Simulation summary

With DFT-r2SCAN, we obtain for cubic Al2Li [Fm-3m] a V/N of 17.6 A^3/atom.

Calculations on tetragonal SSbSc [P4/nmm] (+4.5% uniaxial strain along [001], other dimensions held) with DFT-r2SCAN yield a density of states N(E) averaged over approximately EF ± 0.2 eV of 0.128 states/eV per atom, an energy relative to the unstrained structure of 17.95 meV atom⁻¹ and a σ (uniaxial, tension positive) of 5.409 GPa.

With DFT-PBEsol, we obtain for La2Y3ScSe9 [P3m1] a V/N of 26.2 A^3/atom.

With DFT (LDA), we obtain for Au7AgCuSn3 [Imm2] (+2.4% uniaxial strain along [010]) a density of states N(E) averaged over approximately EF ± 0.4 eV of 0.300 states/eV per atom.